DFT results

| Compound | Symmetry | System | Method | N(E) within ~0.4 eV of E_F [states/eV per atom] |
|---|---|---|---|---|
| Sb8Se3 | C2/m, #12 | - | HSE06+D3(BJ) | 0.120 |
| Ni4Nb5P4 | P-1, #2 | - | r2SCAN+rVV10 | 0.456 |
| Ga5Zn2Ti5 | C2/m, #12 | tantalum dopant on a titanium site (Ta(Ti)) (next to 6 Ga, 2 Ti and 4 Zn), 6.67% Ta doping | AM05 | 0.598 |
| Al5Co2 | P6_3/mmc, #194 | - | r2SCAN+rVV10 | 0.256 |